DFT results

[PBE] rhombohedral bismuth (0001) [#166], 3.8 Å film: ionization energy = 4.7 eV
[PBE] quartz (silica) [#152], (0001) slab, 12.7 Å film: ionization energy = 8.4 eV; vs measured: SiO2 (amorphous): ionisation energy = 9.4 eV
[r²SCAN] trigonal Zn2HgCdS4 (11-20) [#156], 7.9 Å film: ionization energy = 6.2 eV
[r²SCAN] monoclinic silicon (0 0 1) [#12], 17.4 Å film, hydrogen-capped (remark: doubtful: it includes the strain energy of another functional's geometry): surface energy relative to the bulk and H2 molecules = -0.064 J/m²
[optB88-vdW] CoPdGe [P4/nmm], (100) surface, 7.1 Å film: work function = 4.7 eV
[LDA (VWN)] MgHgI4 [P21/m]: calculated band gap = 1.4 eV
[r²SCAN] Li3FeN2 [C2/c], Ag substituting for Li (next to 2 Fe, 4 Li and 4 N), 1 in 12: density of states within about 0.4 eV of the Fermi level = 0.332 states/eV per atom, spin polarisation near the Fermi level = 50.97 %, net spin moment of the cell = 10.59 μB, largest spin moment on one atom = 2.422 μB
[PBEsol] BaSrCeSnO6 [Pmmm]: mean distance from Sr to its 12 nearest neighbours = 2.994 Å